DFT-r2SCAN run on diamond-cubic Ge (Fd-3m), P on Ge's site next to Sb on Ge's site, at the measured lattice, charge 0, C3v symmetry finished: mean distance from P to 3 Ge neighbours (for the defect's P, 64-site cell, one k-point) = 2.344 Å, net spin moment = 0 μB